Calculations on ordered In₁.₅Al₀.₅O₃ in Ia-3, No. 206 with DFT (r2SCAN) yield a compression modulus of 181 GPa. Calculations on Mn5RhIr4Pd in I4mm with DFT (r2SCAN) yield a net magnetic moment μ of 0.00 μB per atom. With DFT (r2SCAN), we obtain for AuZnGa in F-43m an elastic shear modulus of 12 GPa and a modulus of elasticity of 34 GPa. Calculations on Ca₂Li₃PN₄ in C2/m, No. 12 with HSEsol yield a theoretical Eg of 3.14 eV. Experimentally, SiC (phase not stated) has a density of 3180 kg/m³ and a cohesive energy of 283 kcal/mol (heat of vaporization). Calculations on SiC in Pnnm, No. 58 with DFT (r2SCAN) yield a ρ of 3.18 g cm⁻³, a ΔE vs. competing phases of 41 meV/atom and an atomisation energy per atom of 6.40 eV atom⁻¹. Calculations on the (101) surface of Sr5NiPd2Zn2 in Pnma (no spin) with DFT (r2SCAN) yield a work function of 2.31 eV. With rev-vdW-DF2, we obtain for Ga₄O₅F₂ in C2/m, No. 12 a compression modulus of 111 GPa. Calculations on Ti₄Cu₂O₉ in C2/m, No. 12 with r2SCAN+U yield a net magnetic moment μ of 0.00 μB per atom. Calculations on H in an interstitial position (Hᵢ) in Ga₂BeO₄ in R-3, No. 148 with r2SCAN, against HSE06's band edges yield a donor transition level below the conduction band minimum of 0.74 eV, an acceptor energy level EA measured from the top of the valence band of 4.26 eV, a deepest defect level measured from the nearest band edge of 0.74 eV and an E_f(H_i⁺) at the VBM referenced to H₂(g) of -2.15 eV. Calculations on SnHfO₃ in P2₁/c, No. 14 with DFT (r2SCAN) yield a mean atomic volume of 14.1 Å^3/atom. Calculations on C40 NbGe₂ (elements: metals) with DFT (PBEsol) yield a formation energy of the most stable exchange antisite pair of 3.94 eV. With BEEF-vdW, on RPBE's structures, we obtain for a (010) slab of TaTi₅C₃ in C2/m, No. 12 an adsorption energy ΔE_H calculated with the BEEF-vdW functional of -1.05 eV.